{"compound": "monoclinic HfSiN₂O", "space_group": "P2₁", "method": "PBE", "low-frequency dielectric constant": 7.4}
{"compound": "Cs4SnS4", "space_group": "P-43m", "system": "+1.2% biaxial strain in the (001) plane", "method": "PBEsol", "lowest zone-center optical phonon frequency (negative if imaginary) [1/cm]": 25.51, "relative permittivity εr (electronic contribution, averaged over directions)": 3.819, "mean long-wavelength refractive index": 1.954, "optical anisotropy Δn (ne − no)": 0.015}
{"compound": "rocksalt SnS", "space_group": "Fm3̄m", "method": "PBEsol", "vL (polycrystal) [km/s]": 4.457, "polycrystalline transverse sound velocity [km/s]": 2.509, "Debye temperature ΘD from the average sound velocity [K]": 289.3, "experimental value": "SnS (Pnma): longitudinal speed of sound = 3715 m/s (ultrasonic pulse echo), transverse speed of sound = 1701 m/s (ultrasonic pulse echo); SnS (orthorhombic layer, Pnma): Debye temperature = 300 K (calorimetric, three-dimensional Debye fit over narrow temperature range)"}
{"compound": "Mg3ZnSn2O8", "space_group": "R-3m", "method": "MACE-MPA-0 (machine-learned potential)", "remark": "without LO-TO splitting", "highest Γ-point phonon frequency [1/cm]": 662}
{"compound": "rhombohedral CoNi₂Cu₂", "space_group": "R3m", "method": "PBE", "remark": "doubtful: it includes the strain energy of another functional's geometry", "heat of formation [eV per atom]": 0.06}
{"compound": "ordered As₂Se₁.₅S₁.₅", "system": "free-standing 2D crystal, uniaxial ε = +2% along the shortest lattice translation", "method": "PBE0@PBE", "remark": "doubtful", "ionization potential [eV]": 6.26}
{"compound": "monoclinic ordered CoGe₀.₂₅Si₀.₇₅", "space_group": "Pm", "method": "PBE", "spin polarisation in the vicinity of the Fermi level [%]": -22.70, "maximum atom-resolved spin moment [μ_B]": 0.339}
{"compound": "trigonal In₂AuCl₃", "space_group": "P3̄m1", "method": "PET-OMat-S (machine-learned potential)", "average volume per atom [Å³/atom]": 28.5}
{"compound": "hexagonal Na₂CuNbO₄", "space_group": "P6̄m2", "method": "PBEsol", "average DOS within approximately ±0.2 eV of the Fermi level [states/eV per atom]": 0.212}
{"compound": "trigonal Ga₃AsSb₂", "space_group": "P3m1", "method": "PW91", "remark": "doubtful: it includes the strain energy of another functional's geometry", "heat of formation [eV per atom]": -0.21}
{"compound": "Nb₄C₃Si MAX phase", "method": "PBEsol", "heat of formation [eV per atom]": -0.64}
{"compound": "monoclinic Ge₂As₂STe₄", "space_group": "Cm", "system": "in the Ge₂In₂STe₄ lattice", "method": "LDA", "average DOS within approximately ±0.2 eV of the Fermi level [states/eV per atom]": 0.347}